Computed values

## α-cristobalite SiO2(101) at a hydroxyl coverage of 4.9 nm⁻² (one OH per silanol Si), reaction O-H* + Si(OEt)4 + MeNH2 → O-Si(OEt)3* + EtOH + MeNH2 (first ligand exchange), 1.63 nm² supercell
HSE06-D3(BJ)//r²SCAN+rVV10 results
computed thin-slab band gap including surface states before the reaction: 7.75 eV
highest occupied level of the slab relative to the vacuum level before the reaction: -9.20 eV
position of the initial slab's lowest empty electronic state relative to E_vac: -1.44 eV
computed post-reaction bandgap of the thin slab with surface states included and any volatile product desorbed: 7.06 eV
vacuum-referenced highest occupied level of the reacted slab once any volatile product has desorbed: -7.89 eV
E_LUMO − E_vac of the slab after reaction, with any gaseous byproduct removed: -0.83 eV

## dimerized Ge(100)-(2×1) with one OH at the same end of every dimer in the row and one H at the opposite end, etch step (*Ge)2(*GeH)Ge(OH) + HBr(g) → (*Ge)2(*GeH)GeBr + H2O(g) (HBr replacing OH), Ge centre, initial d(Ge–O) = 1.80 Å, d(Ge–Ge) = 2.44, 2.45, 2.52 Å, breaking the bond initially 1.80 Å long, 1.28 nm² cell
r²SCAN+rVV10 results
remark: its k-points omit Γ, so the gap may be too wide
computed band gap of the thin slab before the reaction step, including surface states: 1.40 eV
computed Eg (thin slab with surface states, after the step, any gaseous product desorbed): 1.39 eV

## F/Si0.5Ge0.5(100)-(2×1) at a coverage of one F on each dimer atom, etch step F2(g) → F (on a further Ge) + F (on the site's neighbour Ge and a further Si), with the surface's Ge-Si parted (the first reaction of F2 near the Ge-Ge back bond of (*Ge)(*Si)(*SiF)GeF), near the site: one Ge that starts bonded to Si at 2.37, Ge at 2.43, Ge at 2.45 and Ge at 2.45 Å, 1.22 nm² cell
HSE06-D3(BJ)//r²SCAN+rVV10 results
remark: its k-points omit Γ, so the gap may be too wide; one random arrangement of the alloy
computed band gap of the thin slab before the reaction step, including surface states: 1.83 eV
highest occupied level of the slab relative to the vacuum level before reaction: -7.37 eV
lowest unoccupied orbital energy of the initial slab on the absolute vacuum scale: -5.54 eV
computed E_gap (thin slab, incl. surface states, products adsorbed): 1.46 eV

## bare In0.5Ga0.5As(110), etch step *AsH + HBr(g) → Br (on 1 In) + *AsH-H (HBr splitting its H-Br bond; once the site has reacted with 1 HBr), 1.46 nm² cell
r²SCAN+rVV10 results
remark: its k-points omit Γ, so the gap may be too wide; the alloy is an ordered stand-in
computed band gap of the thin slab before the reaction step, including surface states: 1.64 eV
computed thin-slab band gap including surface states at the transition state: 1.55 eV
computed E_gap (thin slab, incl. surface states, products adsorbed): 1.59 eV